First-principles data

A neutral Ca vacancy in CsCaN3O6 (space group R3) (44-atom cell) was studied in r²SCANh, where its calculated width of the largest electronic gap close to EF equals 2.302 eV, its calculated gap between the highest occupied and lowest unoccupied levels equals 0.773 eV, its net spin magnetisation per cell equals 2 Bohr magnetons and its maximum site-projected spin moment equals 0.164 Bohr magnetons.
Within GAM, Mg2SrF6(11-20) (space group P-31m) (film 10.5 angstroms in thickness) is found to have an EA of 2.19 eV.
Within GGA-PBEsol, rhodium monoboride(10-10) (space group P6_3/mmc) (film 8.7 angstroms in thickness) is found to have a surface energy σ of 2.77 J m⁻².
Ca(Li) in RuLiO3 (space group R-3c) (1 out of 8) was studied in HSE (remark: doubtful: a missing or small moment may come from starting with too little spin, or none), where its density of states within about 0.4 eV of the Fermi energy equals 0.405 states/eV per atom.
GaPd2Sr2(100) (space group C2/c) (film 9.8 angstroms in thickness) was studied in rMS-RPBEl, where its density of states within about 0.2 eV of the Fermi energy equals 0.520 states/eV per atom.
Within r²SCAN, V3Te (space group Pm-3n) is found to have a density of states within about 0.4 eV of the Fermi energy of 0.616 states/eV per atom, a modulus of rigidity (Hill average) of 106.2 GPa, a VRH-averaged elastic modulus E of 268.7 GPa, a C11 of 365.2 GPa, a C12 of 103.5 GPa and a C44 of 92.29 GPa.
Within GGA-PBEsol, Pd(Rh) in AgRh2Sr6 (space group P-31m) (x_Pd = 16.7%) is found to have a density of states within about 0.4 eV of the Fermi energy of 0.574 states/eV per atom.
Within LDA, a neutral I vacancy in K2LaO6I (space group Fm-3m) (40-atom cell) (remark: doubtful) is found to have a net spin magnetisation per cell of 0.049 Bohr magnetons and a maximum site-projected spin moment of 0.004 Bohr magnetons.
Within AM05, W2C3 (space group Imm2) (remark: doubtful: it includes the strain energy of another functional's geometry) is found to have an enthalpy of formation of 0.74 eV per atom.
Within r²SCAN, MnCuCs2Cl6(100) (space group I4/mmm) (film 10.8 angstroms in thickness) is found to have an EA of 5.74 eV.
Ru(Ge) in GeBi4Te7 (space group P-3m1) (1 out of 4) was studied in PET-OMat-S (machine-learned potential) (remark: doubtful: it includes the strain energy of another functional's geometry), where its ΔE_sub equals 1.01 eV.
Mg substituting for In in InGaSe3 (space group P21/m) (1 in 8) was studied in HSE06+D3(BJ) (remark: doubtful: the k-mesh, or the interpolation on it, may be too coarse), where its calculated width of the largest electronic gap close to EF equals 1.565 eV.